Calculations on a substitutional Ti atom in the top layer of Mo(100) with BEEF-vdW on rescaled rev-vdW-DF2 geometries (remark: the same calculation in rev-vdW-DF2 missed its lab check on pure metals; a whole plane shifted sideways, so it may depend on the slab's size) yield a substitution energy E$_{sub}$ (Ti on the Mo site, elemental solid reference states) of -0.97 eV and a solute segregation energy (zero at the corresponding site 4.6 Å deep, negative where this site is more stable) of -0.44 eV. With r2SCAN+rVV10 on rescaled rev-vdW-DF2 geometries, we obtain for Cu in place of one Rh atom in the top plane of the Rh(111) surface (remark: the same calculation in rev-vdW-DF2 missed its lab check on pure metals; the slab may have a lower magnetic state) a substitution energy E$_{sub}$ (Cu on the Rh site, elemental solid reference states) of -0.02 eV and a solute segregation energy (zero at the corresponding site 4.3 Å deep, negative where this site is more stable) of -0.53 eV. Calculations on H in place of one Ir atom 2.2 Å below the Ir(111) surface (H sits at the side of the vacancy, whose formation is included) with r2SCAN+rVV10 on rescaled rev-vdW-DF2 geometries (remark: the same calculation in rev-vdW-DF2 missed its lab check on pure metals) yield a substitution energy (H taken from gaseous ½ H2, Ir returned to solid Ir) of 1.26 eV and a solute segregation energy (zero at the corresponding site 4.4 Å deep, negative where this site is more stable) of -0.82 eV. Calculations on Br in place of one Pt atom 4.0 Å below the Si-terminated PtSi(011) surface (axes b < a < c) with r2SCAN+rVV10 on rescaled rev-vdW-DF2 geometries (remark: the same calculation in rev-vdW-DF2 missed its lab check on pure metals; metastable, as a structure with a displaced host atom lies over 1 eV lower) yield a substitution energy of Br for Pt (Br referenced to gas-phase HBr minus ½ H$_2$, Pt to solid Pt) of 5.78 eV.